Computed values

Calculations on Sn substituting for Bi (9-fold site) in Sr2Bi3 in C2/m (1 in 15) with r²SCAN yield a substitution energy of 0.45 eV.
With GGA-PBEsol, we obtain for Ge(Al) in Sc2Cu4Ga3Al in P-4m2 (1 of 4 replaced) a substitution energy of 0.07 eV.
Calculations on Ru(Cu) in SrCuO2 in Cmcm (1 of 8 replaced) with BEEF-vdW (remark: doubtful: it includes the strain energy of another functional's geometry) yield a substitution energy of 0.78 eV.
Calculations on F(O) in CdGeTeO6 in P312 (1 of 18 replaced) with HSE (remark: doubtful: it includes the strain energy of another functional's geometry) yield a substitution energy of 0.51 eV.
With r2SCAN+rVV10+SOC, we obtain for Ge(Bi) in CsLiTlBi in R3m (1 of 8 replaced) (remark: doubtful: it includes the strain energy of another functional's geometry) a substitution energy of 1.13 eV.
With r2SCAN+rVV10, we obtain for C(O) (3-fold site) in orthorhombic calcium zirconium trioxide (1 of 24 replaced) a substitution energy of 9.27 eV.
With GGA-PBEsol, we obtain for Pt(Cu) in TiCu2Ga in Fm-3m (1 of 16 replaced) a substitution energy of -1.23 eV.
Calculations on Sb substituting for As in BaPtAs2O8 in C2/m (1 in 6) with r²SCAN (remark: doubtful: two programs disagree under PBEsol) yield a substitution energy of 0.92 eV.